Calculated properties

Compound	Symmetry	System	Method	Calculated VBM–CBM gap [eV]
GaAl₃P₃As	P3m1, no. 156	-	DD-RSH-CAM	2.39
Pb₃ZnSe₄ (lead zinc selenide)	I4̄2m, no. 121	-	r2SCAN	0.88
YHfGe (yttrium hafnium germanide)	P4/nmm, no. 129	-	HISS+SOC	0.00
KCdSbCl₆	P312, no. 149	-	HISS+SOC	4.39
Zr₂InAlC (zirconium indium aluminum carbide)	P4/mmm, no. 123	-	HSE06	0.00
Ba2HgO3	R-3m	-	HSE06	3.54
CaMnF₆ (calcium manganese fluoride)	R3̄, no. 148	-4.5% uniaxial strain parallel to [0001]	r2SCAN	3.60
intermetallic MgZnGa	F4̄3m, no. 216	-	LDA (VWN)	0.00
SnGe (tin germanide)	P3m1, no. 156	+0.75% (112̄0) biaxial strain	r2SCAN	0.00
BaTiP₂ (barium titanium phosphide)	R3̄m, no. 166	-	PBEsol	0.00
NaLuO2	P63/mmc	+2% uniaxial strain along [1-100]	PBEsol+D3(BJ)	3.26
intermetallic TiPdAl₅	P4/mmm, no. 123	-	LDA	0.00